Formula, System, Method, Remark, Initial-state ΔBE(O 1s) vs. the O mean in the defect-free film [eV], Defect-induced initial-state shift in the O 1s binding energy of the same atom [eV]
amorphous GaZnO_x (Ga/Zn = 1/2), "O atom (bonded to 2 Ga and 1 Zn; 2.65 Å from the defect) at interstitial H (charge -1; as a hydroxyl; nearest metals Zn at 2.5 Å, Ga at 2.5 Å, Zn at 2.6 Å, Ga at 2.7 Å and Zn at 2.8 Å)", r2SCAN meta-GGA, "not checked against measurements; a learned potential made the glass; it may ionize in a larger cell; metals trap two of the electrons, and in HSE06 such forms are almost never as stable as charge +1; without the cell's charged background, about 0.2 eV higher per unit of positive charge; with the core hole its sign may differ", -0.31, -0.61